Computed values

- α-quartz silica (P3_221, #154), H–H complex (H_i–H_i), charge -1, spin 1/2, about C2 symmetry, nucleus: O with 2 Si at 1.61 Å, 3.07 Å from the atom with the most spin, mean of 2 alike: r2SCAN on HSE06 geometries (remark: this charge is never the stable one) ¹⁷O quadrupole coupling constant -5.20 MHz, site spin magnetisation (Voronoi-cell integration) 0.004 electrons
- the gas-phase reaction SiMe3(NMe2) + HF → SiMe2F(NMe2) + CH4: transition-state theory on ωB97M(2)//PBE0-D3(BJ) (remark: not checked against measurements; the barrier from the reactants' complex may be much higher) log10(k_obs/s⁻¹) under pseudo-first-order conditions, 100 Pa co-reactant, 200 °C -12.9, log10(k_obs/s⁻¹) under pseudo-first-order conditions, 100 Pa co-reactant, 300 °C -10.3, log10(k_obs/s⁻¹) under pseudo-first-order conditions, 100 Pa co-reactant, 400 °C -8.5
- gas-phase reaction Al(N(CH3)2)2(CH3) → Al(N(CH3)2)(CH3N)(CH3) + CH3: CCSD(T)//PBE0-D3(BJ) (remark: not checked against measurements) enthalpy change for the reaction at 298 K 360.7 kJ mol⁻¹
- HfO2(-111) (monoclinic, clean surface), band of the C-H stretch of CH3 bonded to N (the 3rd highest in wavenumber of 3 such; one mode per cell) at the reacting site after the step SiMe3(NMe2) → SiMe3* + NMe2*, in-plane cell area of 1.3 nm²: DFT-PBEsol (remark: the product may have lower forms) average length of the stretching bonds 1.134 Å
- gas-phase reaction Se(NMe2)2 → Se(NMe2) + NMe2: ωB97M(2)//PBE0-D3(BJ) (remark: not checked against measurements) enthalpy of bond dissociation at 298 K 189.5 kJ mol⁻¹
- hydroxylated alpha-Al2O3 (0001) surface with 15.3 bridging OH groups per square nanometre, reaction O-H* + HfBr4 → O-HfBr3* + HBr (first ligand exchange), A = 1.37 nm² per surface cell: transition-state theory on RPBE//r2SCAN+rVV10 (remark: r2SCAN+rVV10 missed its lab check on barriers; a lower path may exist) log10 of the rate constant in s⁻¹ from the adsorbed state at 100 °C -2.7, log10 of the rate constant in s⁻¹ from the adsorbed state at 200 °C 0.7, log10 of the rate constant in s⁻¹ from the adsorbed state at 300 °C 3.0, log10 of the rate constant in s⁻¹ from the adsorbed state at 400 °C 4.5
- the gas-phase reaction HF + cyclo[OSiH2OSiH2OSiH2OSiH2] → HOSiH2OSiH2OSiH2OSiH2F, second reactant: a molecular model of a siloxane ring of four Si; surface modeled: silica: PBE0-D3(BJ)//ωB97X-D3(BJ) (remark: not checked against measurements) molar reaction enthalpy ΔrH at T = 298 K -38.9 kJ mol⁻¹
- β-Si3N4 (P63/m), interstitial O, charge 0: DFT-r2SCAN Bader charge of one N atom 3.1 Å from the defect center -2.31 e, average Bader charge of 2 Si atoms 3.2 Å from the defect center 3.08 e, average Bader charge of 2 N atoms 3.3 Å from the defect center -2.31 e
- disordered RuO2 layer on Ru(0001), with 3.8 OH per nm² (a model of ruthenium's native oxide), reaction Ru(tmm)(CO)3 → Ru(tmm)(CO)2* + CO (Ru(tmm)(CO)3 = tricarbonyl(trimethylenemethane)ruthenium) at a full inhibitor layer of aniline (bound by aniline + OH* → C6H6N* + H2O; 3.8 per nm²), less one molecule per cell,, 1.57 nm² cell, gas at 10 Pa: transition-state theory on r2SCAN+rVV10 (remark: not checked against measurements; from a constrained structure, not a true saddle; one patch of a glass that a learned potential made; the true top may be higher; with estimated vibrations) log10(r_net / s⁻¹) per site at 150 °C, competing reactions neglected -8.0, log10(r_net / s⁻¹) per site at 250 °C, competing reactions neglected -6.7, log10(r_net / s⁻¹) per site at 350 °C, competing reactions neglected -5.8
- interstitial C at the asymmetric 53° (12 -10 -2 3)/(-4 -6 10 13) grain boundary in hcp Ru, rank 64 among 123 sites, lowest MLIP energy first, solute density 0.77 nm⁻²: PBEsol + Landauer transport (remark: the same calculation in r2SCAN missed its lab check on pure metals' clean boundaries) segregation-induced change in GB specific resistance 0.020 fΩ m², resistance–area product (RA) 0.807 fΩ m², average electron reflection probability on incidence from the (12 -10 -2 3) grain 52.5 %, average electron reflection probability on incidence from the (-4 -6 10 13) grain 59.6 %, Landauer conductance divided by cross-sectional area 0.6941 ×10¹⁵ S/m²
- otherwise clean Si(001)-2×1, reaction GeH3* → GeH2* + H* (decomposition of an adsorbed fragment; the group's H moves to a surface Si atom that is three or more bonds from its site, and its Ge atom bonds to a surface Si atom that is two bonds from its site) at the two atoms of one dimer (Ge-GeH3 and Ge-H), 2.36 nm² cell: transition-state theory on HSE06-D3(BJ)//r2SCAN+rVV10 (remark: r2SCAN+rVV10 missed its lab check on barriers; a bare dimer is flat rather than buckled in some state; a lower path may exist; a spin crossing wasn't calculated; a structure isn't fully relaxed) log10 of the rate coefficient for crossing the barrier, in s⁻¹, at 400 °C 8.0, log10 of the rate coefficient for crossing the barrier, in s⁻¹, at 600 °C 9.1, log10 of the rate coefficient for crossing the barrier, in s⁻¹, at 800 °C 9.8, log10 of the rate coefficient for crossing the barrier, in s⁻¹, at 1000 °C 10.3
- Cu(111) (clean surface), reaction [CH3O3S]* + HfCp(NMe2)3 → NMe2* + [CH3O3S]Hf(C5H5)(NMe2)2* (HfCp(NMe2)3 = (cyclopentadienyl)tris(dimethylamido)hafnium) at a full inhibitor layer of methanesulfonic acid (bound by MeSO3H → CH3SO3* + ½ H2; 5.4 per nm²), less one molecule per cell,, A = 1.48 nm² per cell: rev-vdW-DF2//r2SCAN+rVV10 (remark: not checked against measurements; an unconfirmed saddle; the reference layer relaxed to a lower form) saddle-point energy relative to the isolated reactants 1.04 eV, activation barrier from the adsorbed state 1.77 eV